Computed values

Formula & Symmetry & System & Theory & Remark & Highest optical phonon frequency at Γ [cm-1] \\
\hline
CsLiHgSe2 & I-4m2 & - & PBEsol & without LO-TO splitting & 278 \\
BeCd₃S₄ & I-42m & - & PET-OMAD-S (machine-learned potential) & without LO-TO splitting & 501 \\
Ti5In & P-62m & - & PBEsol & without LO-TO splitting & 253 \\
kesterite Cu₂ZnGeS₄ & - & (110)-plane biaxial strain: +3% & PBEsol & without LO-TO splitting & 347 \\
PtMnTe4 & P2/m & - & r²SCAN+rVV10 & not the ground state; without LO-TO splitting & 212 \\
L12 PtCu₃ & - & +3% [110] uniaxial strain & MEAM (force field) & without LO-TO splitting & 201 \\
ZrRuS & F-43m & - & PBEsol & without LO-TO splitting & 236 \\
Mo₂PtS₆ & C2/m & constrained to the Sn₂PtS₆ lattice & r²SCAN+rVV10 & without LO-TO splitting & 397 \\
Al₂TaC₃ & P-3m1 & (10-10)-plane biaxial strain: +2% & BEEF-vdW & without LO-TO splitting & 647 \\
V₄Ir & C2/m & - & r2SCAN & without LO-TO splitting & 318 \\
Fe₃Co₄Ge & P4/mmm & under 8 GPa pressure & PBEsol & without LO-TO splitting & 326 \\
MgLaNO & Pmc21 & - & r2SCAN & without LO-TO splitting & 533 \\
MgSrRh₄ & F-43m & - & PBEsol & without LO-TO splitting & 273 \\
NbPdS2 & P-6m2 & - & PET-OMat-S (machine-learned potential) & without LO-TO splitting & 456 \\
CdSc₂SiN₄ & I-42m & under 10 GPa pressure & PBEsol & without LO-TO splitting & 823 \\
ScZrSnC & P63mc & - & PBEsol & without LO-TO splitting & 534 \\
Mg₂NiN₂ & C2/m & - & SevenNet-l3i5 (machine-learned potential) & without LO-TO splitting & 667 \\
LaIn₂Al & P4/mmm & - & HSE12s & without LO-TO splitting & 208 \\
ordered Mg₀.₂₅Zn₀.₇₅Te₀.₂₅Se₀.₇₅ & Pm & - & HSE06 & without LO-TO splitting & 300 \\
CuSnTe₂ & R-3m & - & MACE-MPA-0 (machine-learned potential) & without LO-TO splitting & 121 \\
Nb₂GaC & R3m & - & PBEsol & without LO-TO splitting & 653 \\
tetragonal VIr & - & (100) biaxial strain, ε∥ = +1%, ε⊥ = 0 & HSE06 & without LO-TO splitting & 242 \\
PtCu₂Al & P2/m & - & PBEsol & without LO-TO splitting & 329 \\
TiAl & P-6m2 & - & PET-OMAD-S (machine-learned potential) & without LO-TO splitting & 304 \\
B4 MgSe & - & (10-10) biaxial strain, ε∥ = -4.5%, ε⊥ = 0 & PBEsol & without LO-TO splitting & 323 \\
YAlO₃ & Imma & - & PBEsol & without LO-TO splitting & 757 \\
Ga₂AlBP₄ & P3m1 & - & GFN1-xTB (tight binding) & without LO-TO splitting & 649 \\
Y4Se3SCl4 & Fmm2 & +0.75% shear strain between [100] and [001] & HSE06+D3(BJ) & without LO-TO splitting & 291 \\
ordered Ba₀.₂₅Sr₀.₇₅O & Pm-3m & (001)-plane biaxial strain: +2% & LDA+SOC & without LO-TO splitting & 319 \\
ordered CuGa₀.₅Al₀.₅Te₂ & I-4 & - & r2SCAN & without LO-TO splitting & 303 \\
BaAg₂AuZn & I4mm & - & PET-MAD-S 1.6 (machine-learned potential) & without LO-TO splitting & 172 \\
Ba2N2Br & C2/c & -1.6% uniaxial strain along [100] & PBEsol & without LO-TO splitting & 1313 \\